DFT results

At the DFT-PBEsol level, CsPrCdSe3 (Cmcm, #63) (-3% biaxial (001) strain at constant perpendicular cell length) shows an average nearest-neighbour interatomic distance of 2.801 Å, a minimum first-shell coordination distance d_min of Se of 2.588 Å and a maximum first-shell Se–neighbour separation r_max of 2.962 Å. According to HSE06@PBE, wurtzite GeC (P63mc) (-0.75% biaxial strain in the (0001) plane) has a calculated bandgap of 3.3 eV. At the DFT-r2SCAN level, Pt2NiPdSe8 (P-1) (on the lattice of Pt2NiPdS8) shows a D(E) averaged from about 0.4 eV below to about 0.4 eV above E_F of 0.364 states/eV per atom. According to HSE12s, Ir7Ni5 (Pmm2, #25) (in the Co7Ni5 lattice) has a D(E) averaged from about 0.4 eV below to about 0.4 eV above E_F of 0.694 states/eV per atom. At the PET-OMat-S (machine-learned potential) level, Nb4Mo (I4/m, #87) shows a Hill-averaged shear modulus G_H of 23.49 GPa, a Hill-averaged Young's modulus of 67.60 GPa, an elastic stiffness constant C11 of 226.3 GPa, an elastic stiffness constant C12 of 175.5 GPa, an elastic stiffness constant C13 of 145.1 GPa and an elastic stiffness constant C33 of 272.8 GPa. At the DFT-r2SCAN level, Pt4Co4Si3Ge (Pm) shows a D(E) averaged from about 0.4 eV below to about 0.4 eV above E_F of 0.432 states/eV per atom, a spin polarisation in the vicinity of the Fermi level of -21.81 % and a largest local magnetic moment (spin contribution) of 1.479 μB. At the DFT-r2SCAN level, CoNiO3 (R-3, #148) shows a V/N of 9 Å³/atom. According to r2SCAN-L, Y4AsP2Sb (Imma, #74) (Imma atomic arrangement with 62% mixed pairs) (remark: doubtful: it includes the strain energy of another functional's geometry) has a ΔH_f of -1.6 eV atom⁻¹. According to DFT-HSE06, Y2GeC (P63/mmc, #194) has a calculated bandgap of 0.0 eV. At the DFT-HSE06 level, NaCd2InS4 (Pmm2, #25) (remark: doubtful: it includes the strain energy of another functional's geometry) shows an E − E(I-42m ordering) of 54.00 meV/atom. According to DFT-PBEsol, CaTcF6 (R-3, #148) has a ΔH_f of -2.7 eV atom⁻¹. According to DFT-HSE06, MnAu6Ag2 (C2/m) has a magnetic moment per atom of 0.5 μ_B/atom. At the DFT-r2SCAN level, Sb4S2SeTe3 (Imm2, #44) shows a V/N of 29 Å³/atom. According to DFT-PBEsol, WNi7 (Fm-3m, #225) (uniaxial strain ∥ [111]: +2.4%, transverse dimensions constant) has a D(E) averaged from about 0.2 eV below to about 0.2 eV above E_F of 1.136 states/eV per atom, a spin polarisation in the vicinity of the Fermi level of -21.08 %, an energy difference ΔE with respect to the unstrained lattice of 8.214 meV/atom and a uniaxial stress (tension positive) of 9.646 GPa. At the SG4 level, Ag4SeO5 (I4/m) (on the lattice of Ag4TeO5) shows a D(E) averaged from about 0.2 eV below to about 0.2 eV above E_F of 0.379 states/eV per atom. At the EAM (force field) level, TiCo4Cu (F-43m, #216) shows an incompressibility of 151 GPa. According to DFT-r2SCAN, Ag2SnSbSe4 (P2/m, #10) has a ΔH_f of -0.3 eV atom⁻¹. At the DFT-HSE06 level, Sn4AtI7 (Cm, #8) (remark: doubtful: it includes the strain energy of another functional's geometry) shows a ΔH_f of -0.6 eV atom⁻¹. At the SevenNet-l3i5+D3(BJ) (machine-learned potential) level, LiO2I (P42/ncm, #138) (remark: without LO-TO splitting) shows a highest phonon wavenumber at q = 0 (without LO–TO splitting) of 525 1/cm. At the DFT (LDA) level, BaNa6As (R-3m) (remark: doubtful: it includes the strain energy of another functional's geometry) shows a ΔH_f of -0.1 eV atom⁻¹. According to MACE-MPA-0 (machine-learned potential), CdZrO3 (Pnma, #62) has a lowest q = 0 optical phonon frequency ν_opt (minus sign if imaginary) of -48.93 1/cm. At the r2SCAN-L level, Sc4GeTe3 (Cmmm, #65) (Immm atomic arrangement with 42% mixed pairs) shows a D(E) averaged from about 0.4 eV below to about 0.4 eV above E_F of 0.533 states/eV per atom. At the rVV10 level, C6H2Br2N2O (P212121, #19) (under 2 GPa pressure) shows a lowest q = 0 optical phonon frequency ν_opt (minus sign if imaginary) of 22.75 1/cm. At the vdW-DF-cx level, Au4Ag2Bi3 (C2/m, #12) shows a ΔH_f of 0.1 eV atom⁻¹. At the DFT-PBEsol level, FePd5Sb (P4/mmm) (-2.25% uniaxial strain along [110]) shows a V/N of 16 Å³/atom. At the DFT-PBEsol level, alpha-MoB (under 10 GPa pressure) shows a lattice constant a of 3.075 Å, a cell length c of 16.73 Å, a crystallographic density D_x of 8.965 g/cm3, an average nearest-neighbour interatomic distance of 2.065 Å and a mean Mo-site bond distance (CN = 7) of 2.315 Å. Experimentally, MoB (MoB type, I41/amd) at ambient pressure has a = 3.11 Å. Experimentally, MoB (α, tetragonal, I41/amd) at ambient pressure has a density of 8.77 g/cm³ (theoretical density). According to PET-OMat-S (machine-learned potential), CaPdP (P63/mmc, #194) (+1% (10-10) biaxial strain) has a V/N of 21 Å³/atom. At the DFT-HSE06 level, AlBiTe (Cmc21, #36) shows a calculated bandgap of 0.0 eV. According to DFT-HSE06, H4Hg2N2BrCl (Pmm2, #25) (-2.4% (001) biaxial strain) has a calculated bandgap of 3.6 eV. At the WC level, Sr6TaO8 (Fm-3m, #225) shows a D(E) averaged from about 0.4 eV below to about 0.4 eV above E_F of 0.307 states/eV per atom. According to DFT-HSE06, Ba3RhC3N3 (P63/m, #176) has a calculated bandgap of 1.0 eV. At the DFT-PBEsol level, PrTiGe (P4/nmm, #129) (+2.4% biaxial (100) strain at constant perpendicular cell length) (remark: doubtful: the cells may be in different spin or electronic states, so their differences needn't come from the stated change) shows a D(E) averaged from about 0.2 eV below to about 0.2 eV above E_F of 3.188 states/eV per atom, a spin polarisation in the vicinity of the Fermi level of 63.05 % and an energy difference ΔE with respect to the unstrained lattice of 4.775 meV/atom.